Simulation summary

HSE06 run on near-interface O vacancy in Si₄O₅N₂/Si(001), 0.8 Å into the amorphous Si4O5N2 from interface 1, total charge 0, reaction: among the atoms of Si-Si + H2, a step that breaks H-H and forms Si-H and Si-H (remark: one path at one site in one model; a more direct path may be much lower; not checked against measurements) finished: saddle-point energy relative to the neutral site and H₂ at infinite separation = 1.14 eV
PBE0-D3(BJ) on r2SCAN+rVV10 geometries run on SiBCN glass (H atomic fraction 8%, model stoichiometry Si₂₈B₂₄N₅₄C₈H₁₀), reaction B-N + HF → B-F + H-N of one molecule with one B-N bond, one typical bond, r = 1.43 Å, θ(B–N–B) = 111°/123° to it, nearest neighbors of attacked B: 3 N, of leaving N: 3 B (remark: not checked against measurements; the glass is a bond-switching model; this glass's gap and easiest reactions may be those of defects) finished: encounter complex energy relative to the infinitely separated molecule and glass = -0.75 eV
r2SCAN+rVV10 run on amorphous SiO₂ surface with an OH density of 4.1 nm⁻², reaction O-H* + HfCp(NMe2)3 → O-Hf(C5H5)(NMe2)2* + HNMe2 (HfCp(NMe2)3 = (cyclopentadienyl)tris(dimethylamido)hafnium), slab cell with a surface area of 1.45 nm² (remark: this method missed its lab check on barriers; one patch of a glass that a learned potential made; the slab has a lower form) finished: ETS relative to the separated reactants = -1.59 eV, highest barrier measured from an on-path minimum = 0.21 eV
HSE06 run on monoclinic HfO2 (P21/c), W on Hf's site, charge 0, spin 1, about C1 symmetry, nucleus: Hf with 7 O at 2.04 to 2.25 Å, 3.41 Å from the atom with the most spin, mean of 2 alike (remark: hardly checked against measurements for such a metal; the isotropic part lacks core polarization) finished: ¹⁷⁷Hf Fermi contact hyperfine interaction = 8.44 MHz, ¹⁷⁷Hf anisotropic hyperfine parameter b (A∥ = a + 2b) = 0.28 MHz
ωB97M-V/SMD//B3LYP-D4 run on NH₃-assisted hydrolysis of the Si–O bond in the SiO₂ cluster model Si(OH)₃-OSi(OH)₃ in aqueous solution, 3 added explicit waters, c(etchant) = 1 mol/L, along the associative path (remark: this method missed its lab check) finished: electronic energy of the reactant complex relative to the isolated reactants = -78.1 kJ mol⁻¹, electronic energy of TS1 (Si–O bond formation and H transfer) relative to the separated reactants = -33.5 kJ mol⁻¹, electronic energy ΔE of the addition intermediate referenced to the free reactants = -60.3 kJ mol⁻¹, ΔE(TS2, Si–O cleavage) relative to separated reactants = -30.1 kJ mol⁻¹, electronic energy of the product complex relative to the isolated reactants = -64.4 kJ mol⁻¹
PBE0-D3(BJ) on r2SCAN+rVV10 geometries run on amorphous-phase Al₂O₃, reaction Al-O + H2O → Al-OH + H-O of one molecule with one Al-O bond, lowest of all such bonds tested (remark: barely checked against measurements; a learned potential made the glass; probably about 0.2 eV too low, to judge by coupled cluster on molecules; the search is unsure in glasses with a metal; includes a lasting rearrangement of the glass) finished: reaction barrier measured from the free molecule and the empty glass = -0.88 eV
PW6B95-D3(BJ)//ωB97X-D3(BJ) run on reaction CrO₂Cl₂(g) + Si₂H₆(g) → CrO₂(SiH₃)Cl(g) + SiH₃Cl(g) (remark: not checked against measurements; a species has a lower, rearranged form) finished: ΔHr(T = 298 K) = -49.8 kJ mol⁻¹
LAK on r2SCAN geometries run on InGaZnO₄ with an amorphous structure, Zn atom (bonded to 4 O; 4.00 Å from the defect) at an O vacancy holding two H (charge +2; as one H on metal and a hydroxyl; the missing O was bonded to 2 In, 1 Ga and 1 Zn; nearest metals In at 2.0 Å, Zn at 2.1 Å, Ga at 2.3 Å, In at 2.8 Å and Zn at 3.2 Å) (remark: such values missed their lab check; a learned potential made the glass; the sign means little, as η is near 1) finished: ⁶⁷Zn quadrupole coupling constant (C_Q) = -18.2 MHz
scalar-relativistic ωB97M-V run on isolated neutral Cl–Y diatomic system, lowest state found, E(AB) − E(A) − E(B) (remark: not checked against measurements) finished: pair potential V(r) at r = 1.1 Å = 83.69 eV, pair potential V(r) at r = 1.2 Å = 56.50 eV, pair potential V(r) at r = 1.3 Å = 37.55 eV, pair potential V(r) at r = 1.4 Å = 23.90 eV, pair potential V(r) at r = 1.5 Å = 14.50 eV, pair potential V(r) at r = 1.6 Å = 7.912 eV
HSE06 on r2SCAN geometries run on amorphous gallium zinc oxide with an atomic Ga:Zn ratio of 1:2, Zn atom (bonded to 4 O at 1.91 to 2.18 Å), sample 1, generated by quenching, no defect introduced (remark: such values missed their lab check; a learned potential made the glass) finished: ⁶⁷Zn quadrupole coupling constant (C_Q) = 26.0 MHz
CCSD(T)//PBE0-D3(BJ) run on gas-phase reaction SnEt4 + NH3 → SnEt3(NH2) + C2H6 (remark: not checked against measurements; the barrier from the reactants' complex may be much higher) finished: apparent enthalpy barrier of the single step at 298 K, relative to infinitely separated reactants = 175.2 kJ mol⁻¹
ωB97M-V//ωB97X-D3(BJ) run on electron-impact fragmentation of Ga(CF₃)₃ gas into the anion Ga(CF₃)₂⁻ and the cation CF₃⁺ (remark: not checked against measurements) finished: thermochemical threshold Eth(0 K) = 9.05 eV
B2GP-PLYP-D3(BJ)//ωB97X-D3(BJ) run on gaseous HfEtCl3, name: trichloro(ethyl)hafnium (remark: not checked against measurements) finished: vertical ionization energy = 9.89 eV, AIE = 9.04 eV, vertical electron affinity EA_v = 0.04 eV, AEA = 0.68 eV, VDE of the anion = 1.73 eV
transition-state theory on r2SCAN+rVV10 run on Cu monomer on Mo(110) with a quarter of the first-layer atoms replaced by Zr (remark: not checked against measurements; the added element's arrangement is assumed) finished: hop frequency per pathway in the easiest direction at 25 °C = 9.1 s⁻¹, hop frequency per pathway in the easiest direction at 100 °C = 1900 s⁻¹, hop frequency per pathway in the easiest direction at 250 °C = 820000 s⁻¹, hop frequency per pathway in the easiest direction at 400 °C = 2.4e+07 s⁻¹
r2SCAN+rVV10 run on F-covered monoclinic ZrO₂(1̄11), 18.0 F atoms/nm², ligand transfer F* + AlCl(CH3)2 → Cl* + AlF(CH3)2, which hands Cl to a top Zr atom (originally bonded to 5 F and 3 O), A = 1.33 nm² per surface cell (remark: the starting site has a lower form; the surface is metastable, as it has a lower form) finished: Cl-Zr separation at the saddle point (bond formed in the reaction) = 2.76 Å, Al-F separation at the saddle point (bond formed in the reaction) = 1.75 Å, aluminum-chlorine distance in the transition-state geometry, for the bond that breaks = 3.23 Å, fluorine-zirconium distance in the transition-state geometry, for the bond that breaks = 2.13 Å, lower bound on the imaginary frequency of the first-order saddle point = 60 1/cm
scalar-relativistic ωB97M-V run on an isolated pair of neutral Ge and Ir atoms, lowest electronic state found, relative to the separate atoms (remark: not checked against measurements; lacks spin-orbit coupling, which matters here) finished: pair potential V(r) at r = 1.6 Å = 6.800 eV, pair potential V(r) at r = 1.8 Å = -0.776 eV, pair potential V(r) at r = 2 Å = -3.518 eV
PBEsol run on monolayer CuInP₂S₆ in the CuInP₂S₆-type structure, relaxed from a polar start, dipole pointing up (remark: not checked against measurements; another form is lower than the polar one) finished: E_VBM − E_vac (top side) = -5.818 eV, CBM vs. vacuum (top surface) = -4.098 eV
r2SCAN run on amorphous In-Ga-Zn oxide (In:Ga:Zn = 2:1:2), O atom (bonded to 1 In, 1 Ga and 2 Zn; 3.98 Å from the defect) at interstitial H (charge -1; as H on metal; nearest metals In at 1.8 Å, In at 2.0 Å, In at 3.0 Å, Ga at 3.0 Å and Zn at 3.2 Å) (remark: not checked against measurements; a learned potential made the glass; usually not the lowest form at this charge; without the cell's charged background, about 0.2 eV higher per unit of positive charge; with the core hole its sign may differ) finished: O 1s XPS binding energy shift (initial-state approximation) referenced to the mean of all O sites in the defect-free film = -0.02 eV, defect-induced initial-state shift in the O 1s binding energy of the same atom = -0.08 eV
rev-vdW-DF2 run on dissociation of adsorbed COOH into adsorbed CO₂ and H on the Co/Si-terminated CoSi(100) surface finished: breaking O-H bond distance at the TS = 1.41 Å, modulus of the imaginary harmonic frequency of the transition structure on a rigid slab = 1466 1/cm, net Bader charge of the adsorbate at the transition state = -0.93 e, ZPE correction to the forward barrier = -0.21 eV
r2SCAN+rVV10 run on H-covered Si₀.₇₅Ge₀.₂₅(001) 2×1 surface, epitaxially strained by −1.0% to match Si, reaction PH3(g) + H* → PH2* + H2(g) (exchange with a surface group; the two bonds swap partners) at a surface Si atom, lateral cell area of 2.36 nm² (remark: not checked against measurements; one random arrangement of the alloy) finished: Ea from the adsorbed state = 2.09 eV, ETS relative to separated reactants = 1.89 eV, reverse barrier from the adsorbed products = 2.19 eV, effective energy barrier including the desorption step (largest climb from any state to any later state) = 2.09 eV
r2SCAN+rVV10 run on bare TiN(100) surface, surface N atom (bonded to 5 Ti, and to Al of the adsorbate; 0.1 Å above the adsorbate-free surface's top heavy atom) beside intact adsorbed AlMe3, at a coverage of 0.86/nm² finished: shortest N–Ti bond length = 2.18 Å, longest N–Ti bond = 2.19 Å, N–Al bond length to the adsorbate = 1.94 Å
HSE06 run on w-Ga₀.₇₅Sc₀.₂₅N:Al with Al at 33.3% of cation sites, single-domain, fully relaxed Ga₂₀Al₁₆Sc₁₂N₄₈ supercell, one special quasi-random structure (remark: not checked against measurements) finished: e33 = 1.80 C m⁻², e31 = -0.58 C m⁻², e15 = -0.26 C m⁻², effective piezoelectric stress coefficient e31,f of a clamped film = -1.42 C m⁻²
HSE06 run on CuAu-ordered GaAlAs2 (P-4m2), Ir on Al's site, an ordered alloy (remark: a lower state may be missing) finished: PL FWHM (300 K, electron capture, initial charge +1) = 0.27 eV
HSE06 run on diamond cubic elemental silicon (#227), Ga_Si-Feᵢ associate, charge 0, spin 3/2, about C3v symmetry, nucleus: Si with 4 Si at 2.35 to 2.36 Å, 4.58 Å from the atom with the most spin, mean of 3 alike (remark: the isotropic part lacks core polarization) finished: ²⁹Si principal hyperfine coupling constant (smallest in magnitude) = -2.45 MHz, intermediate-magnitude principal value of the ²⁹Si hyperfine tensor = -2.56 MHz, silicon-29 hyperfine interaction along the principal axis of strongest coupling = -3.60 MHz